Simulation summary

crystal & space group & case & method & remark & change in fault energy per 1% of sites, estimated for a dilute random solid solution [mJ/m²] \\
\hline
Cu & Fm-3m & Fe on Cu's site at the coherent twin boundary on (111) & r²SCAN & this method missed its lab check; an electronic state is unsure & 1.3 \\